Crystal, Space group, Case, Functional, Remark, Result
SnGe7C2, I-4m2, -, LDA, doubtful: it includes the strain energy of another functional's geometry, ΔH_f 0.57 eV/atom
monoclinic CaGe2O5, -, "Cr atom occupying a Ge lattice site (Cr_Ge) (6-fold site), on 1 of 8 sublattice sites", PBEsol, -, energy of substitution -0.33 eV
NaLiMgCoF6, "R3, no. 146", -, mBEEF, doubtful: the cell isn't fully relaxed, average volume per atom 11.0 A^3/atom
SrNiSi3, "I4mm, no. 107", "Ge atom occupying a Si lattice site (Ge_Si) (5-fold site), on 1 of 27 sublattice sites", optB88-vdW, -, average DOS within approximately ±0.4 eV of the Fermi level 0.330 states/eV per atom
Fe5Al6, Immm, -, PBEsol+SOC, -, average DOS within approximately ±0.4 eV of the Fermi level 0.874 states/eV per atom; maximum local spin moment 1.782 Bohr magnetons; magnitude of the largest atomic orbital magnetic moment 0.071 Bohr magnetons
Ru2CoNi, "P-6m2, no. 187", -, LDA, doubtful: it includes the strain energy of another functional's geometry, ΔH_f 0.13 eV/atom
Cs2PoAt6, Fm-3m, "(111) surface, 13.8 Å film", HSE06, -, ionization potential 5.97 eV
K2Te3, "Pnma, no. 62", "Bi atom occupying a Te lattice site (Bi_Te) (6-fold site), on 1 of 24 sublattice sites", r2SCAN+D3(BJ), -, total magnetic moment per cell 1 Bohr magnetons; maximum local spin moment 0.330 Bohr magnetons
Nb2MoReSe8, "Pmm2, no. 25", -, HSE06, -, average DOS within approximately ±0.4 eV of the Fermi level 0.340 states/eV per atom
(010)-oriented La2NiRuO6 surface, "P2_1/c, no. 14", film 5.6 angstroms in thickness, MACE-MPA-0 (machine-learned potential), -, surface energy per unit area 1.09 J/m2
Au5Ag6Ga, -, "slab model of the (001) surface, ~12 Å slab cut parallel to {110} of the tetragonal parent structure, with In occupying the outermost Ag sites", HSE06, doubtful, work function Φ 4.18 eV
Ga4Al3P2As5, "R3m, no. 160", "Si atom occupying a Ga lattice site (Si_Ga) (site 3 of 4), on 1 of 12 sublattice sites", r2SCAN+rVV10, -, energy of substitution 1.77 eV
MgCrFe2B4, "Pmmm, no. 47", -, PBEsol+DMFT, -, maximum PM-phase persistent d-shell moment 0.759 Bohr magnetons; largest instantaneous d-electron local moment 1.877 Bohr magnetons
(100)-oriented YPd2Sn2 surface, "P4/nmm, no. 129", film 8.8 angstroms in thickness, r2SCAN, -, work function Φ 4.35 eV
SrPb2Ti3O9, "Pm, no. 6", "neutral vacant O site (Va_O) (site 6 of 9), 30-atom simulation cell", r2SCAN50, doubtful, calculated widest gap in the density of states around E_F 3.579 eV
RhPdNiAl, "F-43m, no. 216", "Zn atom occupying a Ni lattice site (Zn_Ni), on 1 of 8 sublattice sites", PBEsol+DMFT, -, maximum PM-phase persistent d-shell moment 0.737 Bohr magnetons; largest instantaneous d-electron local moment 1.131 Bohr magnetons
Ca3Cu2Ga9, "Immm, no. 71", -, SevenNet-l3i5 (machine-learned potential), -, Voigt–Reuss–Hill shear modulus 17.95 GPa; Young's modulus (Voigt–Reuss–Hill average) 48.27 GPa; ν (Hill average) 0.344
(11-20)-oriented Fe2CoNi3 surface, "P-3m1, no. 164", film 3.7 angstroms in thickness, PBEsol, -, surface energy per unit area 2.68 J/m2
UOSe, P4/nmm, -, MS0, doubtful, average DOS within approximately ±0.2 eV of the Fermi level 2.173 states/eV per atom; spin polarization P close to the Fermi level 99.73 %
(10-10)-oriented MgPd3Cu2 surface, "P-3m1, no. 164", film 14.7 angstroms in thickness, r2SCAN+SOC, -, work function Φ 4.56 eV
TiSn2S2Se4, Cm, "I substituting for Se (site 1 of 4), 1 in 12", r2SCAN-L, doubtful: it includes the strain energy of another functional's geometry, energy of substitution -0.23 eV
Mg2Cd3AgCu2, "C222, no. 21", -, r2SCAN, -, mean bond length at the Cd site for 12-fold coordination 2.908 Å
MgSc4Ag5, "P4/mmm, no. 123", -, r2SCAN+D3(BJ)-ATM, -, average volume per atom 19.3 A^3/atom
MgCdZnHgS4, I-4, -, HSE06, -, ΔH_f -0.86 eV/atom